Calculated properties

We ran r2SCAN on ThCr2Si2-type NdCo2P2 (remark: 4f moments left out; the magnetic order is undecided) and found that its magnetic moment per atom is 0.35 μ_B/atom. We ran r2SCAN+rVV10 on HoBiSe3 (R3m, No. 160) (remark: 4f moments left out) and found that its magnetic moment per atom is 0.00 μ_B/atom.